First-principles data

compound & space group & system & method & remark & result \\
\hline
orthorhombic Al1 Cu1 S4 Ti1 & Imma, no. 74 & point defect V_S^0 (next to 1 Al, 1 Cu and 2 Ti), 28-site supercell & r2SCAN & - & mean outward shift of the defect site's first shell of neighbours 0.411 Å; largest shift of a host atom 0.612 Å \\
tetragonal Ge5 Sn1 & P-4m2, no. 115 & point defect P_Ge (site 3 of 6), substitution level 1/20 & r2SCAN & - & substitution energy 0.6 eV \\
tetragonal ordered Sn0.1Si0.9 & I-4, no. 82 & point defect Si_i^0, 30-site supercell & TPSS & - & largest spin moment on one atom 0.000 μB \\
monoclinic Be1 Cu3 Se2 Te2 & C2, no. 5 & - & HSE06 & doubtful: it includes the strain energy of another functional's geometry & energy of mixing from Be2SeTe and Cu2SeTe in the I-42d structure 12.74 meV/atom \\